Computed values

Compound & Space group & Functional & Average of the 6 shortest interatomic distances from the As site [angstrom] \\
\hline
As2Sb2S3Te3 & C2/m & PBE+D3(BJ) & 2.792 \\
Nb$_4$TaAs$_5$ & C2/m, #12 & r²SCAN & 2.712 \\
AsSbSeTe$_2$ & P2$_1$/m, #11 & PBE+D3(BJ) & 2.833 \\